Computed values

Mg/W co-doped tetragonal HfO2 (P42/nmc) with 6.25% Mg and 6.25% W on the cation sites, relaxed lattice parameters and positions (zero stress), one Hf28Mg2W2O64 SQS, no configurational averaging
functional: r²SCAN+rVV10
remark: the tetragonal cell is distorted, and is tetragonal only on average
effective coordination number of Mg: 5.4
mean bond length of Mg: 2.104 Å
effective coordination number of Hf: 6.4
mean bond length of Hf: 2.123 Å
effective coordination number of W: 5.1
mean bond length of W: 1.880 Å